First-principles data

Crystal  Space group  Theory  Result
mercury nickel fluoride (Hg2NiF6)  P-3  r2SCAN+U+rVV10  net magnetization 0.00 μB per atom
TlGaTi4O10  I4/m  r2SCAN  shear modulus of elasticity 52 GPa; modulus of elasticity 138 GPa